Formula; Space group; Case; Method; Work function [eV]
FeCo3Pd2; P-3m1; (10-10) surface, 9.0 Å film; hybrid DFT (HSE06); 4.5